GB diffusion of Al in the Σ5 (210)[001] symmetric tilt GB of fcc Cu was studied in DFT-PBEsol (remark: the same calculation in r2SCAN missed its lab check), where its excess energy of Al on a substitutional site over the most favorable Al configuration there equals 0.00 eV, its energy of the Al_Cu–V_Cu pair relative to the most stable Al state there equals 0.31 eV and its relative energy of the Al interstitial or interstitialcy, referenced to the most stable Al state there equals 0.32 eV. the reaction CCC* → C2* + C* on Mo(111) was studied in harmonic transition-state theory on r²SCAN+rVV10//rev-vdW-DF2 (remark: the same calculation in rev-vdW-DF2 missed its lab check on barriers), where its 200 °C forward rate constant, log10(k/s⁻¹) equals 5.0, its 300 °C forward rate constant, log10(k/s⁻¹) equals 6.4, its 400 °C forward rate constant, log10(k/s⁻¹) equals 7.4 and its base-10 logarithm of the per-site reverse rate constant in s⁻¹ at 300 °C and unit coverages equals -3.8. A C atom (bonded to 3 H and Al, and to Ru of the surface; C-Al 2.11 Å, C-surface Ru 2.34 Å) of intact adsorbed AlMe3 on clean Ru(0001) (coverage = 0.99/nm2) was studied in r²SCAN on r²SCAN+rVV10 geometries (remark: at best metastable, as a reacted form is lower), where its net Bader charge of the carbon atom in the ground state equals -0.56 e, its net Bader charge of the core-ionized carbon atom, core-hole charge included equals -1.30 e and its ΔN_Bader of the adsorbate (core-hole state minus ground state, overestimates charge transfer) equals 0.57. a lone Kr atom on a substrate-free pristine SiO2 bilayer with a hexagonal lattice (at the maximum of the minimum-energy path through the sheet) was studied in HSE06-D3(BJ) on r²SCAN+rVV10 geometries, where its calculated Eg at Γ (84-atom periodic sheet) equals 7.39 eV. (CH3)3CNH2/Co(0001) was studied in rev-vdW-DF2, where its d(N_ads–Co_surf), shortest equals 2.11 angstrom, its longest carbon-carbon bond length in the adsorbate equals 1.54 angstrom and its length of the C–N bond in the adsorbed state equals 1.51 angstrom. The reaction O-H* + Ru(dmbd)(CO)3 → O-Ru(CO)3(dmbd·H)* (Ru(dmbd)(CO)3 = tricarbonyl(2,3-dimethylbutadiene)ruthenium) on β-Si3N4(0001) with 6.0 OH and 6.0 NH per nm² (1.50 nm² cell, gas at 10 Pa) was studied in transition-state theory on HSE06-D3(BJ)//r²SCAN+rVV10 (remark: r2SCAN+rVV10 missed its lab check on sticking probabilities; the saddle may be that of another motion; the slab has a lower form), where its activation energy for reaction out of the adsorbed state from the Arrhenius equation at 250 °C equals 1.26 eV, its log10 of the rate constant from the adsorbed state in s⁻¹ at 250 °C equals 0.4, its log10 of the back-reaction rate constant in s⁻¹ at 250 °C equals 4.3 and its log10 of the forward turnover frequency in s⁻¹ at 250 °C, neglecting the reverse reaction equals -8.3. Within HSE06 ΔSCF on r²SCAN geometries, a Zn atom (neighbours O at 1.91, 1.96, 2.00 and 2.29 Å; nearest metal Zn at 2.97 Å; 1.93 Å from the defect) at an O vacancy (charge +2; the missing O was bonded to 1 Ga and 2 Zn; nearest metals Zn at 1.9 Å, Zn at 2.0 Å, Ga at 2.2 Å, Zn at 3.3 Å and Ga at 3.5 Å) in low-density amorphous InGaZnO4 (5.24 g/cm³) (remark: not checked against measurements; a learned potential made the glass; without the cell's charged background, about 0.2 eV higher per unit of positive charge) is found to have a Zn 2p core-level shift (CLS) from the mean Zn binding energy in the pristine film of 0.54 eV. Within RPBE//rev-vdW-DF2, loss of one I atom from adsorbed CH3I to the surface, forming CH3* and I*, on Si-terminated NbSi2(10-12) (remark: not checked against measurements) is found to have a reaction energy E_rxn, non-interacting separate adsorbates of -1.54 eV. an isolated neutral Sc–Rb atom pair (lowest state found, φ defined by V(r) = (Z_1Z_2e²/4πε_0r)φ(r)) was studied in scalar-relativistic r²SCAN (remark: not checked against measurements), where its interatomic screening function at 2 Å separation equals 0.000671, its interatomic screening function at 2.2 Å separation equals 0.000357, its interatomic screening function at 2.4 Å separation equals 0.000177, its interatomic screening function at 2.6 Å separation equals 6.14e-05, its interatomic screening function at 2.8 Å separation equals -1.77e-05 and its interatomic screening function at 3 Å separation equals -7.04e-05. A freestanding [110]-oriented nanowire, 0.83 nm in diameter, of cubic Ta [Im-3m] (14 atoms per unit cell) was studied in RPBE on rescaled r²SCAN geometries (remark: not checked against measurements), where its excess energy with respect to bulk at 0 K equals 1.404 eV/atom and its effective surface energy γ_eff at 0 K (excess energy per nominal area) equals 2.53 J/m2. Within hybrid DFT (HSE06), a Si dangling bond (backed by two Si and one Ge, a model of the Pb1 centre) near the interface of SiO2 on biaxially strained Si0.5Ge0.5(001) (in-plane lattice constant of Si) (1.0 Å into the Si0.5Ge0.5 from interface 1, total charge +1, reaction: Si-H + H on an anion → bare Si + H2) (remark: one path at one site in one model; the products have a lower arrangement; this method missed its lab check) is found to have an activation energy for the reverse reaction, Ea,r of 0.21 eV. The reaction GeH4(g) → GeH3* + H* (dissociative adsorption) at the two atoms of one dimer (bare Si and bare Si) on otherwise H-terminated Si(001)-(2×1) (2.36 nm² surface cell) was studied in r²SCAN+rVV10, where its d(Ge–Si) at the TS (bond formed) equals 3.00 angstrom, its d(H–Si) at the TS (bond formed) equals 1.60 angstrom, its TS bond length of the Ge–H bond that is cleaved equals 1.80 angstrom and its lower bound on the TS imaginary frequency equals 225 cm^-1.